- silicon carbide (SiC) (#216), substitutional O on the C site at the C core of a Lomer dislocation, Burgers vector 1/2⟨110⟩, line along ⟨110⟩, glide plane (001), core structure: 5/7 ring, one defect per 12.3 Å of line: r2SCAN (remark: not checked against measurements; the crystal between the cell's cores is strongly sheared) core-site defect level (+2/+1) above bulk Ev 1.07 eV, core-site defect level (+1/0) above bulk Ev 1.43 eV, bulk defect level (+2/+1) above Ev 1.43 eV, bulk defect level (+1/0) above Ev 1.69 eV
- aluminum arsenide (AlAs) (#216), Be_Al substitutional defect at a 90° Shockley partial with Al core, Burgers vector 1/6⟨112⟩, line along ⟨110⟩, glide plane (111), core structure: glide set, with the double-period reconstruction, one defect per 16.1 Å of line: HSE06 on r2SCAN geometries (remark: not checked against measurements; includes the potential of a charged line, which depends on the cell) core-site defect level (+1/-1) above bulk Ev 1.59 eV